Calculated properties

Compound  Symmetry  System  Functional  Remark  Result  experiment
monoclinic PbSnO2  P2_1/m  ultrathin sheet, 1 layer  PBE  doubtful: it includes the strain energy of another functional's geometry  formation enthalpy -1.1 eV atom⁻¹  -
Hf3SeS4Te  -  ultrathin sheet  PBE0@PBE  -  CBM depth below vacuum 4.3 eV  -
CSi3  P-4m2  -  GFN1-xTB (tight binding)  -  density of electronic states g(E) within roughly 0.4 eV on either side of the Fermi level 0.112 states/eV per atom  -
tetragonal TiMoC (100) surface  I-4m2  6.4 Å film  PBE  -  calculated energy band gap 0.0 eV  -
hexagonal YCd2 (11-20) surface  P6/mmm  9.9 Å film  PBE  -  surface energy γ 1.0 J m⁻²  -
zinc-blende ZnSe  F-43m  (110) surface, 10.0 Å film  r2SCAN  -  surface energy γ 0.4 J m⁻²  surface energy = 0.6 J/m² ((110) face, fracture energy, fracture experiments)
alpha-quartz silicon dioxide (0001) surface  P3_221  7.3 Å film  LDA  -  CBM depth below vacuum 5.0 eV  SiO2 (phase not stated): electron affinity = 0.9 eV
tetragonal Pt6GaSn  P4/mmm  -  PBEsol  -  density of electronic states g(E) within roughly 0.4 eV on either side of the Fermi level 0.451 states/eV per atom  -
CdI2-type ferrous iodide  -  ultrathin sheet, 2 layers  LDA  -  cleavage energy E_cl 0.2 J m⁻²  -
tetragonal Ge2SiN4  I-42d  substitutional O impurity at the N site, 1 in 16  PBE+D3  -  calculated largest eigenvalue gap in the neighborhood of the Fermi level 1.073 eV; calculated energy gap between occupied and unoccupied states 0.000 eV  -
Ti2CN  P4/mmm  (110) surface, 8.6 Å film  r2SCAN  -  density of electronic states g(E) within roughly 0.2 eV on either side of the Fermi level 0.251 states/eV per atom  -
rhombohedral ordered Cd0.5Hg0.5Te (11-20) surface  R3m  4.7 Å film  r2SCAN  -  ⟨d_NN⟩ 2.763 angstrom; vertical distance between the film's topmost and bottommost nuclei 2.846 angstrom; closest atom–atom distance 2.760 angstrom  -